When outward diffusion of F at the Ni-terminated δ-Ni2Si(100) surface (axes b < a < c, the most weakly bound atom of an adsorbed layer of 9.6 F atoms/nm² (5 per cell), with the others left on the surface, from its most stable site up to 2.15 Å deep to that on the surface) is calculated with BEEF-vdW on rescaled rev-vdW-DF2 geometries (remark: not checked against measurements; the layer reconstructs the surface, and other reconstructions may be lower; a whole plane shifted sideways, so it may depend on the slab's size; the saddle leads to a state with another adatom moved), the energy barrier for the entire pathway, neglecting zero-point vibrational energy is 0.21 eV.

When an O atom (bonded to 2 Ga and 1 Zn; 2.80 Å from the defect) at interstitial H (charge +1; as a hydroxyl; nearest metals Ga at 2.2 Å, Ga at 2.4 Å, Ga at 2.6 Å, Ga at 3.1 Å and Zn at 3.3 Å) in amorphous Ga-Zn oxide (Ga:Zn = 2:1) is calculated with r²SCAN (remark: not checked against measurements; a learned potential made the glass; without the cell's charged background, about 0.2 eV higher per unit of positive charge; with the core hole its sign may differ), the initial-state O 1s core-level binding energy shift relative to the O average in the defect-free film is 0.24 eV and the O 1s binding energy shift without final-state effects, relative to the same atom in the absence of the defect is -0.20 eV.